First-principles data

According to PBEsol ΔSCF on r2SCAN geometries, the F–La complex (FO–LaHf) in hafnium zirconate (HfZrO4) (space group #7) (polar orthorhombic phase, Hf and Zr in alternate (001) planes, charge -2, on the O site with 2 Zr at 2.04 to 2.16 Å and 1 Hf at 2.13 Å, atom: F with 2 Zr at 2.17 Å, 1 La at 2.47 Å and 5 O at 2.57 to 2.77 Å, part of the defect) (remark: such values missed their lab check, which had only other elements) has a F 1s XPS chemical shift vs. F on the O site (q = +1) of -0.64 eV. According to rev-vdW-DF2//r2SCAN+rVV10, rearranged, initially bare β-Ga2O3(010) with 7.3 O/nm² each replaced by 2 F (A = 1.37 nm² per surface cell) (remark: a rebuilt layer, which a real surface needn't reach) has a modification-induced vacuum level shift, measured against the potential deep inside the slab of 0.71 eV. According to r2SCAN+rVV10, the band of the symmetric N-C stretch of CH3 bonded to N (2 modes per cell) at the reacting site before the step N-Hf(NH2)(NMe2)2* + NH3 → N-Hf(NH2)2(NMe2)* + HNMe2 (earlier: Hf(NMe2)4 binds at N-H and loses NMe2 as HNMe2, then NH3 replaces the grafted group's NMe2 with NH2, releasing HNMe2) on β-Si3N4(0001) with NH2 and NH coverages of 6.0 and 6.0 nm⁻² (A_cell = 1.5 nm²) (remark: such values missed their lab check in r2SCAN+rVV10) has an intensity-weighted band centre (harmonic) of 982 cm⁻¹ and a harmonic frequency ω of the deuterated analog (D for H) of 840 cm⁻¹. At the DFT-HSE06 level, the Zr–O complex (Zr_In–O_i) in bixbyite diindium trioxide (charge 0, spin 1/2, on the In site with 6 O at a mean 2.19 Å, about C1 symmetry, nucleus: In with 6 O at 2.10 to 2.23 Å, 2.1 Å from the atom with the most spin) (remark: this charge is never the stable one; the isotropic part lacks core polarization) shows a Fermi contact hyperfine parameter a of ¹¹⁵In of -67.4 MHz and an anisotropic ¹¹⁵In hyperfine interaction constant b (A∥ = a + 2b) of -1.79 MHz. According to HSE06-D3(BJ)//r2SCAN+rVV10, the reaction Pd* + 2 Cl* + 2 Hhfac(g) → Pd vacancy + Pd(hfac)2(g) + 2 HCl(g) at a top Pd atom (originally bonded to 4 Cl) on α-PdCl2(110) (1.55 nm² cell) (remark: r2SCAN+rVV10 missed its lab check on which materials etch) has an overall reaction energy, normalized per atom removed of 4.24 eV. According to DFT-r2SCAN, N-doped ZnSe (F-43m, 6.25% of Se sites substituted, 1.4×10²¹ cm⁻³) (ordered doping, neutral -43m-symmetry centers, lattice parameters constrained to those of the undoped r2SCAN crystal) (remark: not checked against measurements) has a mean nearest-neighbour distance of nitrogen of 1.978 Å, a magnitude of the N off-centring from the lattice site of 0.00 Å and a mean NN distance d_NN of the replaced atom (undoped host) of 2.454 Å. According to rev-vdW-DF2, an ordered monolayer of the carboxylic acid C8H8O2 (R-COOH → RCOO* + ½ H2, R = benzyl) on Al(111) (clean surface) (coverage 4.15 molecules nm⁻², 2 per surface cell) (remark: this kind of calculation missed its lab check; such changes were mostly too negative; a thicker slab binds a little more weakly) has a work function difference (coated minus uncoated) of -1.24 eV. At the RPBE//rev-vdW-DF2 level, the reaction Rh(C2H4)2(acac)* → Rh(C2H4)2* + acac* on Rh(111) precovered with 5.7 NH per nm² (1.57 nm² cell, acac: acetylacetonate) (remark: the barrier may be far too high, as the path may not begin at the reactant's lowest pose; it binds differently on the clean surface) shows a transition-state energy relative to that on the clean surface, both referenced to the gas phase of 2.21 eV.